First-principles data

When Ge on N's site in beta-Si3N4 (P63/m) (charge -2, spin 1/2, on the N site with 3 Si at a mean 1.74 Å, about Cs symmetry, nucleus: N with 3 Si at 1.71 to 1.74 Å, 4.5 Å from the atom with the most spin, mean of 2 alike) is calculated with PBEsol on HSE06 geometries (remark: this charge is never the stable one), the isotropic part of the nitrogen-14 hyperfine tensor is 6.46 MHz, the nitrogen-14 anisotropic hyperfine parameter (A∥ − a)/2 is 0.29 MHz, the ¹⁴N quadrupole coupling constant e²qQ/h is -1.95 MHz and the spin-up minus spin-down electron count in the atom's Voronoi cell is 0.009 electrons.